Computed values

orthorhombic SrO3 in Aea2, at 15 GPa by HSE06 => calculated E_gap 4.76 eV
TaNb2Ti2N5 in P3m1 by SevenNet-l3i5 (machine-learned potential) (remark: without LO-TO splitting) => ω_max(Γ) 675 cm-1
tetragonal VCo3Zn2 in P4/mmm by HSEsol => mean density of states in a window of roughly ±0.2 eV centred on EF 0.280 states/eV per atom
monoclinic ordered ZnSe0.25S0.5Te0.25 in Cm, +2.4% uniaxial strain parallel to [100] by HSE06 => minimum optical phonon frequency ω_min at the Γ point (imaginary modes negative) 54.53 cm-1